Simulation summary

Formula	Symmetry	Theory	Calculated least direct gap [eV]
LiCuH<sub>2</sub> (lithium copper hydride)	R-3m, no. 166	r²SCAN	0.86
BaB<sub>4</sub>O<sub>7</sub>	R-3, no. 148	HSE06	6.18
(HF)4(NO2F)	P1	HSE06	6.76
RhLiSeS	P3m1, no. 156	HSE06	1.91